First-principles data

compound  symmetry  case  functional  binding energy E_bind of the lowest momentum-direct exciton [eV]  E_X (lowest bright state) [eV]  refractive index at λ = 589 nm from the Bethe–Salpeter equation
BaGa2As2O7  R32, #155  -  HSE06+BSE  1.234  4.247  1.899
BNbO4  F-43m, #216  (001) biaxial strain, ε_∥ = +2%, ε_⊥ = 0  HSE06+BSE  2.116  4.215  1.771